With DFT (r2SCAN), we obtain for Fe₈Co₂Si (space group R-3m) a computed Eg of 0.0 eV.